Crystal  Space group  Case  Method  Remark  Isotropic ¹¹⁵In hyperfine coupling a [MHz]  Axial ¹¹⁵In hyperfine coupling b (A∥ = a + 2b) [MHz]
bixbyite In2O3  Ia-3  vacancy of In, charge -2, spin 1/2, on the In site with 6 O at a mean 2.19 Å, about C1 symmetry, nucleus: In with 6 O at 2.07 to 2.28 Å, 2.28 Å from the atom with the most spin  DD-PBE0 on HSE06 geometries  this charge is never the stable one; the isotropic part lacks core polarization  -116  -1.35
InGaZnO4 (IGZO)  P2/m  (V_{Ga}–H_{i}) defect complex, Ga and Zn ordered in rows, charge -1, spin 1/2, about C1 symmetry, nucleus: In with 6 O at 2.12 to 2.26 Å, 4.76 Å from the atom with the most spin  DD-PBE0 on HSE06 geometries  this charge is never the stable one; the isotropic part lacks core polarization  -12.0  0.38